Ba3Cu6SiGe2 (C2/m, no. 12) (biaxial ε_∥ = +2.25%, (001) plane) was studied in PBEsol, where its D(E) averaged from about 0.4 eV below to about 0.4 eV above E_F equals 0.419 states/eV per atom and its average in-plane stress (tensile positive) equals 3.902 GPa.

the titanium tantalum niobium oxide TiTa2NbO8 (C222, no. 21) was studied in SOGGA, where its D(E) averaged from about 0.4 eV below to about 0.4 eV above E_F equals 0.352 states/eV per atom.

Within r2SCAN, Cr2Ru5Rh5 (P4mm) (P4mm order with 62% unlike pairs) is found to have a D(E) averaged from about 0.4 eV below to about 0.4 eV above E_F of 1.084 states/eV per atom and a total-energy difference E − E(ordered Pmmm) of -3.282 meV per atom.

C14 TaCo2 (P6_3/mmc, no. 194) (biaxial ε_∥ = +2.4%, (10-10) plane) was studied in PBEsol, where its D(E) averaged from about 0.4 eV below to about 0.4 eV above E_F equals 1.482 states/eV per atom, its ΔE vs. the undeformed cell equals 19.90 meV per atom and its average in-plane stress (tensile positive) equals 10.68 GPa.

Within vdW-DF, Ni7PtSn8 intermetallic (P-3m1, no. 164) is found to have a D(E) averaged from about 0.4 eV below to about 0.4 eV above E_F of 0.525 states/eV per atom.

Ti4Ir2Si3Ge (Imma, no. 74) was studied in HSE06, where its D(E) averaged from about 0.4 eV below to about 0.4 eV above E_F equals 0.311 states/eV per atom.

Nb2Co2GeTi (Pmc2_1, no. 26) was studied in PBEsol (remark: doubtful: the average over energy may be far from the value at the Fermi level itself, and can even change the other way), where its D(E) averaged from about 0.4 eV below to about 0.4 eV above E_F equals 0.823 states/eV per atom.

Within LDA, TaSn3S8 (P-3m1) is found to have a D(E) averaged from about 0.4 eV below to about 0.4 eV above E_F of 0.189 states/eV per atom.

the gallium vanadium selenide GaVSe4 (P1, no. 1) was studied in PBEsol, where its D(E) averaged from about 0.4 eV below to about 0.4 eV above E_F equals 0.549 states/eV per atom, its spin polarization near the Fermi level equals 7.12 %, its highest spin moment of any atom equals 0.640 μB and its total-energy difference E − E(ordered Pnc2) equals -2.518 meV per atom.

the barium manganese oxide Ba5Mn5O13 (P4/m, no. 83) was studied in r2SCAN, where its D(E) averaged from about 0.4 eV below to about 0.4 eV above E_F equals 0.103 states/eV per atom, its spin polarization near the Fermi level equals 99.20 % and its highest spin moment of any atom equals 3.352 μB.

Cr4MgGa (P4/nmm) (on the lattice of Cr4AlGa) was studied in r2SCAN+rVV10 (remark: doubtful: the cells may be in different spin or electronic states, so their differences needn't come from the stated change), where its D(E) averaged from about 0.4 eV below to about 0.4 eV above E_F equals 0.360 states/eV per atom.

Within PBEsol+SOC, the hafnium vanadium oxide HfVO4 (P-42_1m, no. 113) is found to have a D(E) averaged from about 0.4 eV below to about 0.4 eV above E_F of 0.352 states/eV per atom, a highest spin moment of any atom of 1.003 μB and a maximum magnitude of the site-projected orbital moment of 0.025 μB.

the tantalum niobium tungsten selenide Ta2NbWSe8 (Pmm2, no. 25) (biaxial ε_∥ = +1.5%, (010) plane) was studied in LDA, where its D(E) averaged from about 0.4 eV below to about 0.4 eV above E_F equals 0.603 states/eV per atom.

Within HSE06, BaVO3 (Cmmm) is found to have a D(E) averaged from about 0.4 eV below to about 0.4 eV above E_F of 0.295 states/eV per atom.

Within PBEsol, U4ReOsAl6 intermetallic (P-3m1, no. 164) (uniaxial strain ε = +3% along [0001]) is found to have a D(E) averaged from about 0.4 eV below to about 0.4 eV above E_F of 1.601 states/eV per atom, a spin polarization near the Fermi level of 39.66 %, a highest spin moment of any atom of 1.794 μB, a ΔE vs. the undeformed cell of 8.658 meV per atom and a tension-positive uniaxial stress of 5.360 GPa.

CoAuCu4Sn6 intermetallic (P-3m1, no. 164) (20 GPa) was studied in M06-SX, where its D(E) averaged from about 0.4 eV below to about 0.4 eV above E_F equals 0.226 states/eV per atom.

Within r2SCAN, VSi2C3 (Cm) is found to have a D(E) averaged from about 0.4 eV below to about 0.4 eV above E_F of 0.297 states/eV per atom, a spin polarization near the Fermi level of 83.97 %, a highest spin moment of any atom of 1.058 μB and an energy difference ΔE with respect to the Cmc21 arrangement having 44% dissimilar-atom pairs of 13.80 meV per atom.

the lanthanum bismuth telluride La2BiTe (Cmme, no. 67) was studied in HSE06, where its D(E) averaged from about 0.4 eV below to about 0.4 eV above E_F equals 0.409 states/eV per atom.

NbW2Al intermetallic (I4/mmm, no. 139) was studied in HSE12s, where its D(E) averaged from about 0.4 eV below to about 0.4 eV above E_F equals 0.779 states/eV per atom.

CoPb2 intermetallic (Fddd, no. 70) was studied in r2SCAN, where its D(E) averaged from about 0.4 eV below to about 0.4 eV above E_F equals 0.608 states/eV per atom, its spin polarization near the Fermi level equals -36.16 % and its highest spin moment of any atom equals 1.532 μB.

Sn4Zn4Te3Se5 (Cmm2) (Cmm2 order with 58% unlike pairs) was studied in rev-vdW-DF2, where its D(E) averaged from about 0.4 eV below to about 0.4 eV above E_F equals 0.137 states/eV per atom.

Within HSE12s, Mn5B2 (C2/c) (+3% uniaxial strain along [010], other dimensions held) (remark: doubtful: the result may owe much to the strain of another method's geometry) is found to have a D(E) averaged from about 0.4 eV below to about 0.4 eV above E_F of 0.317 states/eV per atom, a spin polarization near the Fermi level of -27.03 % and a highest spin moment of any atom of 3.483 μB.

ordered Zr0.5Ti2.5N4 (Cmmm, no. 65) was studied in PBEsol, where its D(E) averaged from about 0.4 eV below to about 0.4 eV above E_F equals 0.336 states/eV per atom.

the tantalum iridium oxide TaIr3O8 (R-3, no. 148) was studied in rev-vdW-DF2, where its D(E) averaged from about 0.4 eV below to about 0.4 eV above E_F equals 0.420 states/eV per atom.